First-principles data

| Crystal | Symmetry | Case | Functional | Remark | Result |
|---|---|---|---|---|---|
| Bi2Se2S | Immm | holes | r²SCAN + SOC | The undoped crystal's own electrons and holes change the coefficient by 10 μV/K or more up to 10¹⁹ per cm³ at 300 K, up to 10²⁰ at 600 K and up to 10²⁰ at 900 K, and the second set's often at heavier doping and lower temperature too. Those values, of which some even have their sign reversed, hang on the gap, and on giving electrons and holes the same relaxation time. r2SCAN usually makes a gap too narrow. HSE06 gives these bands a gap of 0.10 eV | highest power factor over relaxation time (300 K) 21 ×10¹⁰ W/(m K² s); highest power factor over relaxation time (600 K) 55 ×10¹⁰ W/(m K² s); highest power factor over relaxation time (900 K) 76 ×10¹⁰ W/(m K² s) |
| hexagonal strontium silver phosphide SrAgP | P6_3/mmc | at 300 K | r2SCAN | - | frequency below which heat is carried in 100 nm grains (50%) 76 cm-1; frequency below which heat is carried in 100 nm grains (90%) 145 cm-1 |
| Cs2Cu3TiF12 | P21/c | - | r2SCAN | - | mean on site force constant (Cs) 24 N/m; mean on site force constant (Cu) 247 N/m; mean on site force constant (Ti) 493 N/m; mean on site force constant (F) 121 N/m |
| tetragonal sodium tin sulfide Na4SnS4 | P-42_1c | at 300 K | r2SCAN | - | lattice thermal conductivity (a) 1.0 W/(m K); lattice thermal conductivity (b) 1.0 W/(m K); lattice thermal conductivity (c) 1.2 W/(m K) |
| MnPd2O6 | P-31m | at 600 K | r²SCAN+rVV10 | - | lattice thermal conductivity (a) 65 W/(m K); lattice thermal conductivity (b) 65 W/(m K); lattice thermal conductivity (c) 3.0 W/(m K) |
| orthorhombic LiGeNbO5 | Pnma | - | r2SCAN | - | rms displacement at 298 K (Li, a) 0.198 Å; rms displacement at 298 K (Li, b) 0.164 Å; rms displacement at 298 K (Li, c) 0.134 Å; rms displacement at 298 K (Ge, a) 0.076 Å; rms displacement at 298 K (Ge, b) 0.065 Å; rms displacement at 298 K (Ge, c) 0.066 Å |
| trigonal BiB2O4F | P3_2 | - | r2SCAN | - | vibrational free energy (50 K) 101 meV/atom; vibrational free energy (100 K) 99 meV/atom; vibrational free energy (200 K) 91 meV/atom; vibrational free energy (298 K) 79 meV/atom; vibrational free energy (600 K) 10 meV/atom; vibrational free energy (1000 K) -131 meV/atom |
| RhF4 | Fdd2 | - | PBEsol+U | - | elastic constant (C11) 77.4 GPa; elastic constant (C12) 49.8 GPa; elastic constant (C13) 21.6 GPa; elastic constant (C22) 87.2 GPa; elastic constant (C23) 27.3 GPa; elastic constant (C33) 30.0 GPa |
| triclinic zinc phosphide ZnP | P-1 | - | r2SCAN | - | mean phonon frequency (Zn) 136 cm-1; mean phonon frequency (P) 285 cm-1 |
| hexagonal NaLa2(CO3)3F | P-6m2 | - | r2SCAN | - | elastic constant (C11) 177 GPa; elastic constant (C12) 86.0 GPa; elastic constant (C13) 50.6 GPa; elastic constant (C33) 161 GPa; elastic constant (C44) 24.6 GPa |
| orthorhombic barium beryllium phosphide Ba2BeP2 | Ibam | - | r²SCAN+rVV10 | - | vibrational free energy (50 K) 36 meV/atom; vibrational free energy (100 K) 32 meV/atom; vibrational free energy (200 K) 13 meV/atom; vibrational free energy (298 K) -17 meV/atom; vibrational free energy (600 K) -148 meV/atom; vibrational free energy (1000 K) -381 meV/atom |
| monoclinic manganese vanadium oxide Mn2V3O8 | C2/m | - | r²SCAN+U and HSE06 | - | strongest infrared line 533 cm-1; strongest infrared line's intensity 3495 km/mol; total infrared intensity 15429 km/mol; highest polar longitudinal frequency 817 cm-1 |